Crystal & Case & Theory & Remark & Isotropic hyperfine coupling constant A_iso of the 29Si nucleus with the most spin density, charge state 0 [MHz] \\
\hline
near-interface Si dangling bond with three O back-bonds at SiO2/Si(001) & d_int = 3.1 Å (in a-SiO2, from interface #1) & HSE06 & one site in one model; this method missed its lab check & -1276.7 \\